DFT results

formula  case  method  zero-point vibrational energy (ZPVE) [eV]  vibrational constant ωe [cm-1]
gaseous PtI⁻  singlet, anion of: platinum monoiodide  ωB97X-D3(BJ)  0.013  214